According to r2SCAN meta-GGA, Nb₂Li₁₆ON₈ [R3̄, #148] has a Li-projected ⟨ω_ph⟩ of 425 cm⁻¹, a Nb-projected ⟨ω_ph⟩ of 274 cm⁻¹, an O-projected ⟨ω_ph⟩ of 365 cm⁻¹ and a N-projected ⟨ω_ph⟩ of 468 cm⁻¹.

At the r2SCAN+U+rVV10 level, Mn₅CoO₁₂ [C2/m, #12] shows a Co-projected ⟨ω_ph⟩ of 341 cm⁻¹, a Mn-projected ⟨ω_ph⟩ of 338 cm⁻¹ and an O-projected ⟨ω_ph⟩ of 503 cm⁻¹.

At the r2SCAN meta-GGA level, Ca₅Ge₃O₁₁ [P1̄, #2] shows a Ca-projected ⟨ω_ph⟩ of 218 cm⁻¹, a Ge-projected ⟨ω_ph⟩ of 296 cm⁻¹ and an O-projected ⟨ω_ph⟩ of 434 cm⁻¹.

At the r2SCAN+U+rVV10 level, iron diiodide [C2/m, #12] shows a Fe-projected ⟨ω_ph⟩ of 131 cm⁻¹ and an I-projected ⟨ω_ph⟩ of 85 cm⁻¹.

According to r2SCAN meta-GGA, Er3O2F5 [Pnma] has an Er-projected ⟨ω_ph⟩ of 150 cm⁻¹, an O-projected ⟨ω_ph⟩ of 467 cm⁻¹ and a F-projected ⟨ω_ph⟩ of 291 cm⁻¹.

At the r2SCAN+U level, iron cobaltite [Imma, #74] shows a Co-projected ⟨ω_ph⟩ of 271 cm⁻¹, a Fe-projected ⟨ω_ph⟩ of 253 cm⁻¹ and an O-projected ⟨ω_ph⟩ of 476 cm⁻¹.

According to r2SCAN meta-GGA, IrGaInO₆ [P3̄1c, #163] has an In-projected ⟨ω_ph⟩ of 154 cm⁻¹, a Ga-projected ⟨ω_ph⟩ of 223 cm⁻¹, an Ir-projected ⟨ω_ph⟩ of 207 cm⁻¹ and an O-projected ⟨ω_ph⟩ of 469 cm⁻¹.

According to r2SCAN+U, MnZnAsO₆ [P3̄1c, #163] has a Zn-projected ⟨ω_ph⟩ of 140 cm⁻¹, a Mn-projected ⟨ω_ph⟩ of 316 cm⁻¹, an As-projected ⟨ω_ph⟩ of 244 cm⁻¹ and an O-projected ⟨ω_ph⟩ of 468 cm⁻¹.

At the r2SCAN+rVV10 level, InPSeS₃ [P1, #1] shows an In-projected ⟨ω_ph⟩ of 119 cm⁻¹, a P-projected ⟨ω_ph⟩ of 399 cm⁻¹, a Se-projected ⟨ω_ph⟩ of 142 cm⁻¹ and a S-projected ⟨ω_ph⟩ of 247 cm⁻¹.

According to r2SCAN meta-GGA, iron monoaluminide [P4/mmm, #123] has a Fe-projected ⟨ω_ph⟩ of 196 cm⁻¹ and an Al-projected ⟨ω_ph⟩ of 294 cm⁻¹.

At the r2SCAN+rVV10 level, Ba2ZnSbN [P21/m] shows a Ba-projected ⟨ω_ph⟩ of 87 cm⁻¹, a Zn-projected ⟨ω_ph⟩ of 158 cm⁻¹, a Sb-projected ⟨ω_ph⟩ of 101 cm⁻¹ and a N-projected ⟨ω_ph⟩ of 329 cm⁻¹.

According to r2SCAN meta-GGA, polar lithium osmate has a Li-projected ⟨ω_ph⟩ of 371 cm⁻¹, an Os-projected ⟨ω_ph⟩ of 192 cm⁻¹ and an O-projected ⟨ω_ph⟩ of 457 cm⁻¹.

At the r2SCAN+rVV10 level, SnB₂O₃F₂ [P31m, #157] shows a Sn-projected ⟨ω_ph⟩ of 114 cm⁻¹, a B-projected ⟨ω_ph⟩ of 852 cm⁻¹, an O-projected ⟨ω_ph⟩ of 578 cm⁻¹ and a F-projected ⟨ω_ph⟩ of 370 cm⁻¹.

At the r2SCAN meta-GGA level, Hg₃S₂F₂ [I2₁3, #199] shows a Hg-projected ⟨ω_ph⟩ of 71 cm⁻¹, a S-projected ⟨ω_ph⟩ of 277 cm⁻¹ and a F-projected ⟨ω_ph⟩ of 138 cm⁻¹.

According to r2SCAN meta-GGA, Mo₃InSe₃ [P6₃/m, #176] has an In-projected ⟨ω_ph⟩ of 35 cm⁻¹, a Mo-projected ⟨ω_ph⟩ of 221 cm⁻¹ and a Se-projected ⟨ω_ph⟩ of 141 cm⁻¹.

At the r2SCAN meta-GGA level, LiGeTaO₅ [P2₁/c, #14] shows a Li-projected ⟨ω_ph⟩ of 354 cm⁻¹, a Ge-projected ⟨ω_ph⟩ of 305 cm⁻¹, a Ta-projected ⟨ω_ph⟩ of 180 cm⁻¹ and an O-projected ⟨ω_ph⟩ of 466 cm⁻¹.